Simulation summary

Task: estimate the harmonic transition-state theory on r2SCAN+rVV10//rev-vdW-DF2 result for the reaction N2O* → N2* + O* on Ir(111) precovered with 2.9 CH2CHCH2 per nm² (1.03 nm² cell) (remark: the same calculation in rev-vdW-DF2 missed its lab check on clean surfaces' barriers).
Answer: log10 of the forward rate constant in s⁻¹ at 200 °C 12.7, log10 of the forward rate constant in s⁻¹ at 300 °C 12.8, log10 of the forward rate constant in s⁻¹ at 400 °C 12.8, base-10 logarithm of the per-site reverse rate constant in s⁻¹ at 300 °C and unit coverages -5.8 and base-10 logarithm of the reaction probability per incident gas molecule at 300 °C, if not blocked by the layer 0.0

Q: What does harmonic transition-state theory on rev-vdW-DF2 give for the reaction Ni(CH2CHCH2)(Cp)* → Ni(CH2CHCH2)* + (Cp)* on Si-terminated NiSi2(111) precovered with 5.2 I per nm² (supercell area of 1.15 nm²) (remark: this method missed its lab check on clean surfaces' barriers; DFT didn't follow the whole path; may be too fast, as any rise to the separated fragments isn't counted)?
A: The log10 of the forward rate constant in s⁻¹ at 200 °C is 2.6, the log10 of the forward rate constant in s⁻¹ at 300 °C is 4.4 and the log10 of the forward rate constant in s⁻¹ at 400 °C is 5.7.

Task: estimate the harmonic transition-state theory on optB88-vdW//rev-vdW-DF2 result for the reaction CHC* → CH* + C* on Si/Ti-terminated C54-TiSi2(131) (axes a < b < c) (remark: the same calculation in rev-vdW-DF2 missed its lab check on barriers).
Answer: log10 of the forward rate constant in s⁻¹ at 200 °C -0.9, log10 of the forward rate constant in s⁻¹ at 300 °C 1.5 and log10 of the forward rate constant in s⁻¹ at 400 °C 3.2

Q: What does harmonic transition-state theory on r2SCAN+rVV10//rev-vdW-DF2 give for the reaction AlH(CH3)2* → Al(CH3)2* + H* on Al-terminated γ-TiAl(110) precovered with 17.5 F per nm² (supercell area of 1.37 nm²) (remark: the same calculation in rev-vdW-DF2 missed its lab check on clean surfaces' barriers; the surface itself rearranges; an adsorbed state may be short-lived; it may split as it lands; the layer has a lower arrangement that the search missed; the barrier may be too high, as the path starts above the reactants' lowest state; the layer rearranges into a higher form than its reference, and a lower one may exist; the search may have missed a lower arrangement of the layer; may include a further rebuilding of the surface; the slab's lower magnetic state isn't used)?
A: The log10 of the forward rate constant in s⁻¹ at 200 °C is 0.3, the log10 of the forward rate constant in s⁻¹ at 300 °C is 2.5 and the log10 of the forward rate constant in s⁻¹ at 400 °C is 4.1.

Q: What does harmonic transition-state theory on r2SCAN+rVV10//rev-vdW-DF2 give for the breakup of surface-bound HCOOH into adsorbed HCO and OH fragments on the (321) face of molybdenum already carrying 1.2 C6H6 per square nanometer (supercell area of 1.67 nm²) (remark: the same calculation in rev-vdW-DF2 missed its lab check on clean surfaces' barriers)?
A: The log10 of the forward rate constant in s⁻¹ at 200 °C is 10.3, the log10 of the forward rate constant in s⁻¹ at 300 °C is 10.8, the log10 of the forward rate constant in s⁻¹ at 400 °C is 11.1 and the base-10 logarithm of the per-site reverse rate constant in s⁻¹ at 300 °C and unit coverages is -5.9.

Q: What does harmonic transition-state theory on r2SCAN+rVV10//rev-vdW-DF2 give for the reaction CH3CH2OH* → CH3CH2O* + H* on Ru(0001) precovered with 2.9 PF3 per nm² (1.02 nm² cell) (remark: the same calculation in rev-vdW-DF2 missed its lab check on clean surfaces' barriers)?
A: The log10 of the forward rate constant in s⁻¹ at 200 °C is 5.8, the log10 of the forward rate constant in s⁻¹ at 300 °C is 7.1, the log10 of the forward rate constant in s⁻¹ at 400 °C is 8.1 and the base-10 logarithm of the per-site reverse rate constant in s⁻¹ at 300 °C and unit coverages is 1.1.

Q: What does harmonic transition-state theory on optB88-vdW//rev-vdW-DF2 give for the reaction NiO(iPr-dad)* → Ni(iPr-dad)* + O* on Ni(111) (iPr-dad: 1,4-diisopropyl-1,4-diazabutadiene) (remark: the same calculation in rev-vdW-DF2 missed its lab check on barriers; the saddle has no imaginary mode on a rigid slab)?
A: The log10 of the forward rate constant in s⁻¹ at 200 °C is 8.1, the log10 of the forward rate constant in s⁻¹ at 300 °C is 8.9, the log10 of the forward rate constant in s⁻¹ at 400 °C is 9.5 and the base-10 logarithm of the per-site reverse rate constant in s⁻¹ at 300 °C and unit coverages is 11.2.

Task: estimate the harmonic transition-state theory on RPBE//rev-vdW-DF2 result for the reaction O2* → 2 O* on Rh(111) precovered with 2.5 Me-amd per nm² (1.57 nm² cell, Me-amd: N,N'-dimethylacetamidinate).
Answer: log10 of the forward rate constant in s⁻¹ at 200 °C 11.9, log10 of the forward rate constant in s⁻¹ at 300 °C 12.1, log10 of the forward rate constant in s⁻¹ at 400 °C 12.2 and base-10 logarithm of the per-site reverse rate constant in s⁻¹ at 300 °C and unit coverages -8.6

Task: estimate the harmonic transition-state theory on RPBE//rev-vdW-DF2 result for the reaction Ni(CH2CHCH2)(Cp)* → Ni(cyclo[CCHCHCHCH])(CH2CHCH2)* + H* on Ni/Si-terminated NiSi(111) precovered with 2.6 Si per nm² (supercell area of 1.16 nm²) (remark: may be too fast, as any rise to the separated fragments isn't counted).
Answer: log10 of the forward rate constant in s⁻¹ at 200 °C -1.8, log10 of the forward rate constant in s⁻¹ at 300 °C 0.8, log10 of the forward rate constant in s⁻¹ at 400 °C 2.6 and log10 of the reaction probability per gas-surface collision at 300 °C -13.5

Task: estimate the harmonic transition-state theory on r2SCAN+rVV10//rev-vdW-DF2 result for the reaction Si2H6* → 2 SiH3* on Si-terminated PtSi(011) (axes b < a < c) precovered with 3.8 CH3 per nm² (supercell area of 1.58 nm²) (remark: the same calculation in rev-vdW-DF2 missed its lab check on clean surfaces' barriers).
Answer: log10 of the forward rate constant in s⁻¹ at 200 °C 5.8, log10 of the forward rate constant in s⁻¹ at 300 °C 6.9, log10 of the forward rate constant in s⁻¹ at 400 °C 7.6, base-10 logarithm of the per-site reverse rate constant in s⁻¹ at 300 °C and unit coverages -7.0 and base-10 logarithm of the reaction probability per incident gas molecule at 300 °C, if not blocked by the layer -4.5

Q: What does harmonic transition-state theory on RPBE//rev-vdW-DF2 give for the reaction NiCp(NO)* → Ni(Cp)* + NO* on Ni-terminated δ-Ni2Si(100) (axes b < a < c) (remark: an adsorbate's ring lies on the surface, and has nearly left its metal)?
A: The log10 of the forward rate constant in s⁻¹ at 200 °C is 9.4, the log10 of the forward rate constant in s⁻¹ at 300 °C is 10.2 and the log10 of the forward rate constant in s⁻¹ at 400 °C is 10.8.

Q: What does harmonic transition-state theory on RPBE//rev-vdW-DF2 give for the reaction Co(iPr-amd)2* → Co(CH3CH(CH3)NC(CH3)NC(CH3)CH3)(iPr-amd)* + H* on Co/Si-terminated CoSi(100) precovered with 20.5 Co per nm² (1.56 nm² cell, iPr-amd: N,N'-diisopropylacetamidinate) (remark: may include the slab's own magnetism; may be too fast, as any rise to the separated fragments isn't counted; may be bound too weakly, as this method favours another spin)?
A: The log10 of the forward rate constant in s⁻¹ at 200 °C is 3.8, the log10 of the forward rate constant in s⁻¹ at 300 °C is 5.4, the log10 of the forward rate constant in s⁻¹ at 400 °C is 6.5 and the log10 of the reaction probability per gas-surface collision at 300 °C is -12.7.

Q: What does harmonic transition-state theory on optB88-vdW//rev-vdW-DF2 give for the reaction ScCp2Cl* → Sc(cyclo[CCHCHCHCH])CpCl* + H* on Al/Sc-terminated Al3Sc(111) precovered with 6.9 Cl per nm² (supercell area of 2.03 nm²) (remark: the same calculation in rev-vdW-DF2 missed its lab check on clean surfaces' barriers; an adsorbed state may be short-lived; may be too fast, as any rise to the separated fragments isn't counted)?
A: The log10 of the forward rate constant in s⁻¹ at 200 °C is 0.2, the log10 of the forward rate constant in s⁻¹ at 300 °C is 2.2 and the log10 of the forward rate constant in s⁻¹ at 400 °C is 3.7.

Task: estimate the harmonic transition-state theory on optB88-vdW//rev-vdW-DF2 result for the dissociation of adsorbed Al(CH3)Cl into adsorbed AlCl and CH3 on the Al-terminated Ni2Al3(10-11) surface (remark: the same calculation in rev-vdW-DF2 missed its lab check on barriers; the barrier may be too low, as DFT didn't follow the whole path).
Answer: log10 of the forward rate constant in s⁻¹ at 200 °C 7.7, log10 of the forward rate constant in s⁻¹ at 300 °C 8.5, log10 of the forward rate constant in s⁻¹ at 400 °C 9.1 and base-10 logarithm of the per-site reverse rate constant in s⁻¹ at 300 °C and unit coverages 5.2

Task: estimate the harmonic transition-state theory on optB88-vdW//rev-vdW-DF2 result for the reaction Al(MeCp)Cl2* → Al(MeCp)Cl* + Cl* on Al-terminated D023-ZrAl3(110) (remark: the same calculation in rev-vdW-DF2 missed its lab check on barriers).
Answer: log10 of the forward rate constant in s⁻¹ at 200 °C 12.1, log10 of the forward rate constant in s⁻¹ at 300 °C 12.2, log10 of the forward rate constant in s⁻¹ at 400 °C 12.3, base-10 logarithm of the per-site reverse rate constant in s⁻¹ at 300 °C and unit coverages 11.8 and log10 of the reaction probability per gas-surface collision at 300 °C 0.0

Task: estimate the harmonic transition-state theory on r2SCAN+rVV10//rev-vdW-DF2 result for the reaction Ir(C2H4)2(Cp)* → Ir(C2H4)(Cp)* + C2H4* on Si-terminated IrSi(011) (axes b < a < c) (remark: the same calculation in rev-vdW-DF2 missed its lab check on barriers; the saddle has no imaginary mode on a rigid slab).
Answer: log10 of the forward rate constant in s⁻¹ at 200 °C 6.4, log10 of the forward rate constant in s⁻¹ at 300 °C 8.0, log10 of the forward rate constant in s⁻¹ at 400 °C 9.2, base-10 logarithm of the per-site reverse rate constant in s⁻¹ at 300 °C and unit coverages -3.3 and log10 of the reaction probability per gas-surface collision at 300 °C 0.0